First-principles data

α-cristobalite SiO2(101) slab bearing 4.9 single silanols (≡Si-OH) per square nanometer of surface, band of the O-H stretch of hydrogen-bonded OH bonded to Hf and Si (one mode per cell) at the reacting site before the step O-HfI3* + H2O → O-HfI2(OH)* + HI (earlier: HfI4 binds at O-H and loses I as HI), in-plane cell area of 1.6 nm² | GGA-PBEsol | mean length of the stretching bonds 1.002 Å
added Sc atom in hydrogenated amorphous silicon carbide with 42% H (SiC:H), +1 charge state, Fermi level at the middle of the gap, averaged over supercells using the most stable site in each | r2SCAN+rVV10 on r2SCAN geometries (remark: not checked against measurements; the glass is a bond-switching model; the glass settled further in some cells) | solution energy (against bulk Sc) 0.26 eV | solution energy (against a free Sc atom) -3.93 eV
amorphous In-Ga-Zn-O (In:Ga:Zn = 1:3:6), In atom (bonded to 5 O at 2.06 to 2.23 Å), quenched sample no. 5, free of defects | r²SCAN (remark: such values missed their lab check, which had only other elements; a learned potential made the glass) | quadrupole coupling C_Q of ¹¹⁵In -150 MHz | field-gradient asymmetry η 0.83
InAs (110) surface, otherwise clean, reaction H2(g) + Cl* → H* + HCl(g) (exchange with a surface group; the molecule's H atom bonds to the surface group's Cl atom, and the rest of the molecule stays on the surface) at a surface In atom, next to an H-covered As atom, in-plane cell area 1.57 nm² | ωB97M-V//r2SCAN+rVV10 (remark: not checked against measurements) | adsorption energy before reaction (negative if bound) -0.14 eV | reaction energy (from the separated reactants to the separated products) 1.22 eV | reaction energy (from the separated reactants to the adsorbed products, before desorption) 1.04 eV | desorption energy of the gaseous product 0.18 eV
TaN(001)/amorphous Al2O3/TaN(001) with an excess of 4.8 O atoms nm⁻², Ta atom (bonded to 1 O at 1.77 Å and 5 N at 2.12 to 2.38 Å; bonded to the added O; in the electrode's outer plane) at interstitial O (2.0 Å into the amorphous Al2O3 from the electrode's outer plane) in a stack | LAK ΔSCF on r2SCAN geometries (remark: atoms' shifts narrowly missed their lab check; one small model of the interface; the stack has a lower, rebuilt form; includes a wider rearrangement of the stack; atoms move off their sites) | core-level Ta 4f binding-energy shift (relative to the same atom without the defect) -0.09 eV
hydroxylated m-HfO2(-111) surface (OH coverage: 2.3 nm⁻² terminal, 2.3 nm⁻² bridging), band of the bend of OH bonded to two Hf (the lower in wavenumber of 2 such; 2 modes per cell) at the reacting site before the step O-H* + SiCl4 → O-SiCl3* + HCl, in-plane cell area of 1.3 nm² | GGA-PBEsol (remark: not checked against measurements) | infrared intensity (per cell, field normal to the surface) 43 km/mol
Ga2O3 in the amorphous state, O atom (neighbours Ga at 1.80 Å (which has 4 O), Ga at 1.84 Å (4 O), Ga at 2.10 Å (5 O); 2.5 Å from the defect) at an O vacancy (charge 0; the missing O was bonded to 4 Ga; nearest metals Ga at 1.2 Å, Ga at 1.7 Å, Ga at 2.2 Å, Ga at 2.5 Å and Ga at 3.5 Å) | r2SCAN with a full core hole (remark: such values missed their lab check; a learned potential made the glass) | shift of the onset of the O K-edge absorption (relative to the same atom without the defect) -0.02 eV | shift of the centroid of the O K-edge absorption (relative to the same atom without the defect) -0.23 eV
amorphous In-Ga-Zn-O (In:Ga:Zn = 5:1:3), H atom (neighbours In at 1.79 Å (which has 5 O), Zn at 1.84 Å (3 O); nearest O at 2.46 and 2.52 Å) at an O vacancy with one H 3.0 Å away (charge -1; as H on metal; the missing O was bonded to 1 Ga and 2 Zn; the metals nearest to the vacant site are Ga at 1.6 Å, Zn at 1.7 Å, Zn at 2.0 Å, Zn at 3.0 Å and Zn at 3.2 Å) | LAK on r2SCAN geometries (remark: such values missed their lab check, which had only other elements; a learned potential made the glass; it may ionize in a larger cell; metals trap two of the electrons, and in HSE06 such forms are almost never as stable as charge +1) | quadrupole coupling C_Q of ²H 0.047 MHz | field-gradient asymmetry η 0.59
gas-phase association complex of HfI4 and Si(OH)(CH3)(OSiH3)2 preceding formation of Hf(OSi(CH3)(OSiH3)2)I3 with loss of HI, singlet; second reactant: a molecular model of a silanol beside a methyl; surface modeled: a low-k organosilicate | ωB97M-V//ωB97X-D3(BJ) (remark: not checked against measurements) | enthalpy at 298 K relative to the separated reactants -93.0 kJ/mol
ClF3 adsorbed on bare GaN(10-10), coverage 1.01 per nm², reacted: split into Cl (on N) and 3 × F (on Ga), 3 Cl-F bonds opened | r2SCAN+rVV10 (remark: not checked against measurements) | reactive adsorption energy from the gas (negative if exothermic) -8.50 eV
titanium disilicide (TiSi2) (Cmcm, #63), Ar at an interstitial site, preferred site, Ar with 2 Ti and 7 Si as neighbors, host Si displaced from regular lattice positions | r²SCAN (remark: rough, from a coarse k-mesh) | relaxation volume 32.4 Å³
amorphous InGaZnO4 with a low mass density of 4.75 g cm⁻³, Zn atom (bonded to 4 O; 3.73 Å from the defect) at interstitial H (charge +1; as a hydroxyl; nearest metals Ga at 2.4 Å, Zn at 2.6 Å, In at 2.7 Å, Ga at 3.2 Å and Zn at 3.3 Å) | r²SCAN (remark: not checked against measurements; a learned potential made the glass; includes a lasting rearrangement of the glass; without the cell's charged background, about 0.2 eV higher per unit of positive charge; with the core hole its sign may differ) | initial-state Zn 1s binding-energy shift (relative to its element's mean in the defect-free film) -0.10 eV | initial-state Zn 1s binding-energy shift (relative to the same atom without the defect) -0.21 eV
diamond (carbon), substitutional O dopant adjacent to a substitutional Al dopant, charge 0, Cs symmetry, atom: the defect's O, with 2 C and 1 Al as neighbours | RPBE at r2SCAN's lattice | single-atom (Einstein) wavenumber (stiffest axis, with all other atoms held) 871 cm-1
Si(111) with a monolayer of Cl in on-top sites (one per top-layer Si), one impact of a neutral 50 eV Ar atom, 0° incidence (along the normal), aimed 0.1 Å from the top Si atom, passing an Cl 2.1 Å above the top at 0.10 Å and an Si at the top at 0.10 Å, slab temperature 0 K, depths from the uppermost host atom, positive into the slab | r2SCAN molecular dynamics (remark: one trajectory, not a mean) | distance from the projectile to its nearest atom (at 0.8 fs) 3.67 Å | distance from the projectile to its nearest atom (at 5 fs) 3.02 Å | distance from the projectile to its nearest atom (at 9.2 fs) 2.38 Å | distance from the projectile to its nearest atom (at 13.5 fs) 1.76 Å | distance from the projectile to its nearest atom (at 18.8 fs) 1.34 Å | distance from the projectile to its nearest atom (at 20.1 fs) 1.37 Å
amorphous In-Ga-Zn-O (In:Ga:Zn = 2:3:1), O atom (bonded to 2 In and 1 Ga; 2.51 Å from the defect) at an O vacancy (charge +2; the missing O was bonded to 3 In and 1 Ga; nearest metals In at 2.4 Å, In at 2.4 Å, In at 2.5 Å, Ga at 2.6 Å and Ga at 2.6 Å) | LAK on r2SCAN geometries (remark: such values missed their lab check; a learned potential made the glass; includes a lasting rearrangement of the glass) | quadrupole coupling C_Q of ¹⁷O 4.52 MHz
reaction Ru(Me-amd)2(CO)2* → Ru(CH3NC(CH3)NCH2)(Me-amd)(CO)2* + H* on Ru(0001) precovered with 1.9 Me-amd per nm², 1.59 nm² cell, Me-amd: N,N'-dimethylacetamidinate | RPBE//rev-vdW-DF2 (remark: the reactant is unbound in this method, so this means little) | activation barrier from the adsorbed reactant 0.49 eV
Ba-doped polar orthorhombic Hf0.25Zr0.75O2 (Pca2₁) with Ba on 3.12% of cation sites and charge-compensating vacancies on 1.56% of O sites, cell and ions relaxed to zero stress, single Zr24Hf7BaO63 SQS cell, single-domain state, 1 along the long axis, 3 along P measured from the fluorite phase | LDA (remark: not checked against measurements) | elastic constant C44 86 GPa | elastic constant C55 88 GPa | elastic constant C66 119 GPa
exchange reaction TaH3F2(g) + AlH3(g) → TaH4F(g) + AlH2F(g) | CCSD(T)//ωB97X-D3(BJ) (remark: not checked against measurements) | reaction enthalpy at 298 K 45.4 kJ/mol
zincblende gallium phosphide, H at an interstitial site adjacent to a N-on-P substitution, 0 charge state, C_3v configuration | RPBE at r2SCAN's lattice | bond length N-H (at the defect, 64-site cell, one k-point) 1.052 Å
molybdenum (Mo) (Im-3m, #229), free-standing (111) slab, 1.18 nm thick,, slab of 13 atomic layers, ordered Cl adlayer (5.8 atoms/nm²) on the top surface | RPBE on rescaled r2SCAN geometries (remark: not checked against measurements) | adsorption energy per Cl atom (against ½ Cl2, negative if bound, without zero-point energy) -2.65 eV
amorphous Si3N4 with 4.3 F and 4.3 NH per nm², Hf atom (bonded to 4 N, and to N of the surface) of intact adsorbed Hf(NMe2)4, coverage 0.86 per nm² | r2SCAN ΔSCF on r2SCAN+rVV10 geometries (remark: its lab check passed, but had no case like this; one small patch, and a learned potential made the glass; the surface is metastable, as it has a lower form; its calibration, in a metal, may not carry over; less sure for a transition metal in a compound) | core-level Hf 4f7/2 binding energy (from the vacuum level of the adsorbate-free surface, calibrated to one measured line) 20.72 eV
gaseous Mo(SiMe3)F5, name: pentafluoro(trimethylsilyl)molybdenum | G0W0@ωB97X-D3(BJ)//ωB97X-D3(BJ) (remark: not checked against measurements) | binding energy of occupied level 13 (counted from the highest, with levels of like energy grouped) 17.1 eV | binding energy of occupied level 14 (counted from the highest, with levels of like energy grouped) 17.4 eV | binding energy of occupied level 15 (counted from the highest, with levels of like energy grouped) 17.5 eV | binding energy of occupied level 16 (counted from the highest, with levels of like energy grouped) 22.8 eV | binding energy of occupied level 17 (counted from the highest, with levels of like energy grouped) 23.8 eV | binding energy of occupied level 18 (counted from the highest, with levels of like energy grouped) 35.7 eV
a-InZnO (In:Zn = 2:1), Zn atom (bonded to 4 O; 3.81 Å from the defect) at interstitial H (charge -1; as H on metal; nearest metals In at 1.8 Å, In at 1.9 Å, In at 3.0 Å, In at 3.4 Å and Zn at 3.7 Å) | HSE06 on r2SCAN geometries (remark: such values missed their lab check; a learned potential made the glass; usually not the lowest form at this charge; includes a lasting rearrangement of the glass) | quadrupole coupling C_Q of ⁶⁷Zn 14.0 MHz
clean Si0.25Ge0.75(001)-2×1, band of the antisymmetric Si-H stretch of SiH3 bonded to Si (one mode per cell) at the reacting site after the step SiH4(g) → SiH3* + H* (at the two atoms of one dimer (bare Si and bare Si)), 2.5 nm² cell | GGA-PBEsol (remark: not checked against measurements; the product may have lower forms) | infrared intensity (per cell, field normal to the surface) 0.4 km/mol
monolayer of MoS2, then modified (S replaced by 2 O: 8.6 per nm²), recoil ejection of MoO from the surface, outward-normal kick to the whole MoO group incl. shared ligands, 3 Mo-S, 3 Mo-O and 1 O-Mo bonds to the surface, Mo 3.35 Å below the highest atom, 1.40 nm² cell, 0 K, one trajectory, 11.96 eV recoil | r2SCAN molecular dynamics | angle of its flight from the normal (as the MoO2 comes clear) 24 degrees | kinetic energy of its lateral motion (as the MoO2 comes clear) 0.11 eV | kinetic energy of its rotation and vibration (as the MoO2 comes clear) 0.46 eV | kinetic energy of the slab (as the MoO2 comes clear) 1.87 eV | largest displacement in the slab (as the MoO2 comes clear) 1.69 Å
beryllium selenide (BeSe) (F-43m, #216), under uniaxial tension along [100], all other stress components relaxed | GGA-PBEsol | true tensile stress (at 15% tensile strain) 16.0 GPa | true tensile stress (at 17.5% tensile strain) 18.5 GPa | true tensile stress (at 20% tensile strain) 20.9 GPa | true tensile stress (at 22.5% tensile strain) 23.1 GPa | true tensile stress (at 25% tensile strain) 25.2 GPa | true tensile stress (at 27.5% tensile strain) 27.1 GPa
corundum (alumina), Be-on-Al substitution, charge 0, C1 but nearly C3 symmetry, local vibrational mode: the only one | r²SCAN (remark: its lab check passed, but had no case like this; a nearby empty level may soften the modes too much; may lie within the host's longitudinal optical band) | harmonic wavenumber 899 cm-1 | harmonic wavenumber (¹⁸O in place of ¹⁶O at an O 1.59 Å from the defect's Be) 893 cm-1
3C-silicon carbide, vacant C site adjacent to a B-on-C substitution, 3C polytype, charge 0, spin 1/2, about Cs symmetry, nucleus: Si with 3 C at 1.87 to 1.92 Å, with the most spin | PBEsol on HSE06 geometries (remark: not a gapped ground state in this method) | net spin on the atom (in its Voronoi cell) 0.087 electrons
the reaction Al(C2H5)2(acac)* → Al(C2H5)2* + acac* on Al/Ru-terminated RuAl(110), acac: acetylacetonate | RPBE//rev-vdW-DF2 (remark: this method puts whole depositions too far uphill) | reaction energy (each species adsorbed separately) 0.30 eV
gaseous GaMe(dmae), name: (2-dimethylaminoethoxo)(methyl)gallium | G0W0@ωB97X-D3(BJ)//ωB97X-D3(BJ) (remark: not checked against measurements) | binding energy of occupied level 7 (counted from the highest, with levels of like energy grouped) 10.4 eV | binding energy of occupied level 8 (counted from the highest, with levels of like energy grouped) 11.6 eV | binding energy of occupied level 9 (counted from the highest, with levels of like energy grouped) 12.0 eV | binding energy of occupied level 10 (counted from the highest, with levels of like energy grouped) 13.1 eV | binding energy of occupied level 11 (counted from the highest, with levels of like energy grouped) 13.4 eV | binding energy of occupied level 12 (counted from the highest, with levels of like energy grouped) 13.4 eV
short-circuited Mo(110)/Pca2_1-HfO2(001)/Mo(110) heterostructure, 8 cation planes thick, bcc Mo strained to fit the film, abrupt single-domain model, polarization counted from cubic fluorite, with 1/2 O removed for each outermost cation at its top interface, polarized toward the top interface, at the interface that the polarization points away from | r2SCAN+rVV10 (remark: not checked against measurements) | distance from the film's outermost cations to the electrode's first plane 2.76 Å | buckling of the electrode's first plane 0.30 Å | Bader charge of the nearer half of the electrode 2.91 e/nm² | mean Bader charge of the film's outermost O -1.25 e | greatest height of the film's O beyond its outermost cations 1.46 Å
a-InZnO (In:Zn = 1:5), O atom (neighbours Zn at 1.91 Å (which has 4 O), Zn at 1.96 Å (3 O), Zn at 2.03 Å (4 O), In at 2.16 Å (5 O); 2.51 Å from the defect) at an O vacancy (charge 0; the missing O was bonded to 1 In and 3 Zn; nearest metals Zn at 1.7 Å, Zn at 1.7 Å, Zn at 1.7 Å, In at 2.5 Å and In at 3.4 Å), 1 eV smearing, energy calibration from the experimental ZnO peak position | r2SCAN with half a core hole (remark: not checked against measurements; a learned potential made the glass) | peak cross-section of the O K-edge absorption (1st of 2 peaks) 0.90 Mb | peak cross-section of the O K-edge absorption (2nd of 2 peaks) 1.29 Mb